First-principles data

AsCl5 [Pmmn] | r2SCAN+D4 | theoretical density: 2.44 g/cm3 | energy above the convex hull of competing phases: 55 meV per atom
P₁₄Se₆ [P1] | r2SCAN+D4 | theoretical density: 2.98 g/cm3 | energy above the convex hull of competing phases: 33 meV per atom